Calculated properties

r²SCAN run on a-InGaZnO4 (cooling rate 3 K/ps), O atom (bonded to 1 In, 1 Ga and 1 Zn; 2.47 Å from the defect) at interstitial H (charge -1; as H on metal; nearest metals Zn at 1.6 Å, Ga at 1.7 Å, Zn at 3.0 Å, Ga at 3.2 Å and In at 3.3 Å) (remark: such values missed their lab check; a learned potential made the glass; usually not the lowest form at this charge) finished: NQCC C_Q for ¹⁷O = 3.07 MHz, asymmetry parameter η of the electric field gradient tensor = 0.84
r²SCAN run on amorphous In-Ga-Zn-O (In:Ga:Zn = 2:3:1), O atom (bonded to 3 Ga; 3.58 Å from the defect) at interstitial H (charge +1; as a hydroxyl; nearest metals Ga at 2.3 Å, In at 2.6 Å, In at 2.7 Å, In at 2.9 Å and In at 2.9 Å) (remark: such values missed their lab check; a learned potential made the glass) finished: NQCC C_Q for ¹⁷O = 5.37 MHz, asymmetry parameter η of the electric field gradient tensor = 0.29
r²SCAN run on amorphous In-Ga-Zn-O (In:Ga:Zn = 5:1:6), O atom (bonded to 2 In and 1 Zn; to 3 In and 1 Zn without the defect; 2.84 Å from the defect) at an O vacancy (charge +2; the missing O was bonded to 1 In and 2 Zn; nearest metals In at 2.2 Å, Zn at 2.7 Å, Zn at 2.8 Å, Zn at 2.8 Å and Zn at 3.0 Å) (remark: such values missed their lab check; a learned potential made the glass; includes a lasting rearrangement of the glass) finished: NQCC C_Q for ¹⁷O = 2.78 MHz, asymmetry parameter η of the electric field gradient tensor = 0.11
LAK on r2SCAN geometries run on amorphous In-Ga mixed oxide with a molar In-to-Ga ratio of 1:2, O atom (bonded to 1 In and 2 Ga; 2.87 Å from the defect) at an O vacancy with one H 2.3 Å away (charge -1; as H on metal; the missing O was bonded to 1 In and 3 Ga; the metals nearest to the vacant site are Ga at 1.6 Å, Ga at 1.7 Å, Ga at 2.3 Å, In at 2.7 Å and Ga at 3.3 Å) (remark: such values missed their lab check; a learned potential made the glass; metals trap two of the electrons, and in HSE06 such forms are almost never as stable as charge +1) finished: NQCC C_Q for ¹⁷O = 5.35 MHz
r²SCAN run on amorphous In-Ga-Zn-O (In:Ga:Zn = 3:2:1), O atom (bonded to 2 In and 1 Ga; 3.14 Å from the defect) at an O vacancy holding one H (charge +1; as H on metal; the missing O was bonded to 1 In, 2 Ga and 1 Zn; nearest metals Ga at 1.8 Å, In at 2.0 Å, Ga at 2.6 Å, Zn at 3.1 Å and Ga at 3.2 Å) (remark: such values missed their lab check; a learned potential made the glass) finished: NQCC C_Q for ¹⁷O = 4.39 MHz, asymmetry parameter η of the electric field gradient tensor = 0.38
HSE06 on r2SCAN geometries run on amorphous In-Ga-Zn oxide (In:Ga:Zn = 1:4:1), O atom (bonded to 1 In, 1 Ga and 1 Zn; 3.59 Å from the defect) at an O vacancy holding one H (charge -1; as H on metal; the missing O was bonded to 1 In, 1 Ga and 1 Zn; nearest metals Ga at 1.5 Å, In at 1.8 Å, Zn at 2.3 Å, In at 3.4 Å and Ga at 3.6 Å) (remark: such values missed their lab check; a learned potential made the glass; metals trap two of the electrons, and in HSE06 such forms are almost never as stable as charge +1) finished: NQCC C_Q for ¹⁷O = 5.20 MHz
r2SCAN with semicore states run on amorphous In-Zn oxide (In:Zn = 1:5), O atom (bonded to 1 In and 3 Zn at 1.95 to 2.25 Å), defect-free, quenched sample 3 (remark: such values missed their lab check; a learned potential made the glass) finished: NQCC C_Q for ¹⁷O = 3.74 MHz
r²SCAN run on amorphous In-Ga mixed oxide with a molar In-to-Ga ratio of 1:5, O atom (bonded to 3 Ga; 2.78 Å from the defect) at an O vacancy (charge +2; the missing O was bonded to 3 Ga; nearest metals Ga at 1.8 Å, Ga at 2.3 Å, Ga at 2.4 Å, Ga at 2.5 Å and In at 3.5 Å) (remark: such values missed their lab check; a learned potential made the glass) finished: NQCC C_Q for ¹⁷O = 4.33 MHz, asymmetry parameter η of the electric field gradient tensor = 0.27
HSE06 on r2SCAN geometries run on amorphous In-Ga-Zn-O (In:Ga:Zn = 4:1:1), O atom (bonded to 2 In and 1 Ga; to 3 In and 1 Ga without the defect; 3.39 Å from the defect) at an O vacancy with one H 4.0 Å away (charge -1; as H on metal; the missing O was bonded to 4 In; the metals nearest to the vacant site are In at 1.7 Å, In at 1.9 Å, In at 2.0 Å, Zn at 3.7 Å and Ga at 3.8 Å) (remark: such values missed their lab check; a learned potential made the glass; metals trap two of the electrons, and in HSE06 such forms are almost never as stable as charge +1; the sign means little, as η is near 1) finished: NQCC C_Q for ¹⁷O = -3.89 MHz
HSE06 on r2SCAN geometries run on amorphous Ga-Zn mixed oxide with a molar Ga-to-Zn ratio of 5:1, O atom (bonded to 3 Ga; 2.75 Å from the defect) at an O vacancy (charge +2; the missing O was bonded to 3 Ga; nearest metals Ga at 1.7 Å, Ga at 2.4 Å, Ga at 2.7 Å, Ga at 2.9 Å and Ga at 3.2 Å) (remark: such values missed their lab check; a learned potential made the glass) finished: NQCC C_Q for ¹⁷O = 6.31 MHz
r²SCAN run on amorphous Ga-Zn mixed oxide with a molar Ga-to-Zn ratio of 2:1, O atom (bonded to 2 Ga and 1 Zn; 2.94 Å from the defect) at an O vacancy (charge 0; the missing O was bonded to 2 Ga and 1 Zn; nearest metals Ga at 1.5 Å, Ga at 1.6 Å, Zn at 2.4 Å, Zn at 3.1 Å and Ga at 3.2 Å) (remark: such values missed their lab check; a learned potential made the glass) finished: NQCC C_Q for ¹⁷O = 4.61 MHz, asymmetry parameter η of the electric field gradient tensor = 0.45
r²SCAN run on amorphous In-Zn mixed oxide with a molar In-to-Zn ratio of 1:2, O atom (bonded to 2 In and 2 Zn; 3.57 Å from the defect) at interstitial H (charge -1; as H on metal; nearest metals Zn at 1.6 Å, In at 1.8 Å, Zn at 2.4 Å, Zn at 2.9 Å and Zn at 3.1 Å) (remark: such values missed their lab check; a learned potential made the glass; usually not the lowest form at this charge) finished: NQCC C_Q for ¹⁷O = 1.19 MHz, asymmetry parameter η of the electric field gradient tensor = 0.79
HSE06 on r2SCAN geometries run on amorphous In-Ga-Zn-O (In:Ga:Zn = 3:1:1), O atom (bonded to 3 In and 1 Zn; 3.92 Å from the defect) at an O vacancy (charge +2; the missing O was bonded to 3 In; nearest metals In at 2.2 Å, In at 2.5 Å, In at 3.1 Å, Ga at 3.5 Å and In at 3.5 Å) (remark: such values missed their lab check; a learned potential made the glass) finished: NQCC C_Q for ¹⁷O = -2.64 MHz
LAK on r2SCAN geometries run on amorphous In-Ga oxide (In:Ga = 1:1), O atom (bonded to 3 In and 1 Ga; to 2 In and 1 Ga without the defect; 3.84 Å from the defect) at interstitial H (charge -1; as a hydroxyl; nearest metals In at 2.4 Å, Ga at 2.6 Å, In at 2.8 Å, Ga at 3.1 Å and Ga at 3.3 Å) (remark: such values missed their lab check; a learned potential made the glass; metals trap two of the electrons, and in HSE06 such forms are almost never as stable as charge +1) finished: NQCC C_Q for ¹⁷O = 2.44 MHz
r²SCAN run on amorphous Ga-Zn mixed oxide with a molar Ga-to-Zn ratio of 1:1, O atom (bonded to 3 Ga; 3.21 Å from the defect) at interstitial H (charge +1; as a hydroxyl; nearest metals Zn at 2.5 Å, Ga at 2.5 Å, Ga at 2.5 Å, Ga at 2.6 Å and Zn at 2.8 Å) (remark: such values missed their lab check; a learned potential made the glass; includes a lasting rearrangement of the glass) finished: NQCC C_Q for ¹⁷O = 5.80 MHz, asymmetry parameter η of the electric field gradient tensor = 0.28
r²SCAN run on amorphous In-Ga-Zn-O (In:Ga:Zn = 1:3:6), O atom (bonded to 1 Ga and 2 Zn; to 1 Ga and 3 Zn without the defect; 3.00 Å from the defect) at interstitial H (charge -1; as a hydroxyl; nearest metals Zn at 2.2 Å, Zn at 2.4 Å, Ga at 2.4 Å, Zn at 2.7 Å and Zn at 2.8 Å) (remark: such values missed their lab check; a learned potential made the glass; metals trap two of the electrons, and in HSE06 such forms are almost never as stable as charge +1; includes a lasting rearrangement of the glass) finished: NQCC C_Q for ¹⁷O = 4.50 MHz, asymmetry parameter η of the electric field gradient tensor = 0.62
HSE06 on r2SCAN geometries run on amorphous In-Zn oxide (In:Zn = 2:1), O atom (bonded to 2 In and 2 Zn; 3.41 Å from the defect) at an O vacancy (charge 0; the missing O was bonded to 3 In and 1 Zn; nearest metals In at 2.0 Å, In at 2.1 Å, In at 2.5 Å, Zn at 2.8 Å and In at 3.0 Å) (remark: such values missed their lab check; a learned potential made the glass; it may ionize in a larger cell; the sign means little, as η is near 1) finished: NQCC C_Q for ¹⁷O = -2.65 MHz
r²SCAN run on amorphous In-Zn oxide (In:Zn = 5:1), O atom (bonded to 3 In and 1 Zn; 2.93 Å from the defect) at an O vacancy holding two H (charge +2; as one H on metal and a hydroxyl; the missing O was bonded to 2 In and 1 Zn; nearest metals Zn at 1.8 Å, In at 2.2 Å, In at 2.5 Å, In at 3.4 Å and In at 3.4 Å) (remark: such values missed their lab check; a learned potential made the glass) finished: NQCC C_Q for ¹⁷O = -1.62 MHz, asymmetry parameter η of the electric field gradient tensor = 0.71
HSE06 on r2SCAN geometries run on Ga2O3 (amorphous), O atom (bonded to 3 Ga; 3.19 Å from the defect) (the lower in coupling of 2 such) at interstitial H (charge -1; as a hydroxyl; nearest metals Ga at 2.4 Å, Ga at 2.5 Å, Ga at 2.6 Å, Ga at 2.6 Å and Ga at 2.9 Å) (remark: such values missed their lab check; a learned potential made the glass; metals trap two of the electrons; includes a lasting rearrangement of the glass) finished: NQCC C_Q for ¹⁷O = 3.14 MHz
r²SCAN run on amorphous In-Ga-Zn-O (In:Ga:Zn = 1:2:1), O atom (of a hydroxyl; neighbours Ga at 1.95 Å (which has 5 O), Zn at 1.97 Å (4 O); H at 0.990 Å; 0.99 Å from the defect) at interstitial H (charge +1; as a hydroxyl; nearest metals Zn at 2.2 Å, Zn at 2.6 Å, Ga at 2.7 Å, Ga at 2.8 Å and In at 2.9 Å) (remark: such values missed their lab check; a learned potential made the glass) finished: NQCC C_Q for ¹⁷O = -5.99 MHz, asymmetry parameter η of the electric field gradient tensor = 0.63
HSE06 on r2SCAN geometries run on amorphous Ga-Zn mixed oxide with a molar Ga-to-Zn ratio of 1:5, O atom (bonded to 4 Zn; 3.03 Å from the defect) at an O vacancy (charge 0; the missing O was bonded to 1 Ga and 3 Zn; nearest metals Zn at 1.5 Å, Zn at 1.6 Å, Zn at 1.6 Å, Ga at 2.6 Å and Zn at 3.2 Å) (remark: such values missed their lab check; a learned potential made the glass) finished: NQCC C_Q for ¹⁷O = -1.46 MHz
r²SCAN run on amorphous Ga-Zn oxide (Ga:Zn = 1:2), O atom (bonded to 1 Ga and 2 Zn; 2.86 Å from the defect) at interstitial H (charge -1; as H on metal; nearest metals Ga at 1.6 Å, Zn at 2.9 Å, Zn at 3.1 Å, Ga at 3.2 Å and Zn at 3.4 Å) (remark: such values missed their lab check; a learned potential made the glass; usually not the lowest form at this charge) finished: NQCC C_Q for ¹⁷O = 4.38 MHz, asymmetry parameter η of the electric field gradient tensor = 0.81
r2SCAN with semicore states run on amorphous In-Zn oxide (In:Zn = 1:3), O atom (bonded to 4 Zn at 1.94 to 2.13 Å), defect-free, quenched sample 5 (remark: such values missed their lab check; a learned potential made the glass) finished: NQCC C_Q for ¹⁷O = 1.07 MHz